compound & system & functional & remark & transition level above valence band of Si (+2/+1) [eV] \\
\hline
SiO$_2$ layer on Si(001) (model no. 3) & Si dangling bond (backed by three Si, a centre of the Pb family) with added OH near the interface, depth in Si = 0.9 Å, relative to interface 1 & TASK & one site in one model; one charge is only metastable; a lower structure may be missing; the passivant also bonds to other atoms; its rebonding leaves an atom further out short of a bond; its depth differs with its charge; the same calculation in HSE06 missed its lab check & -0.24 \\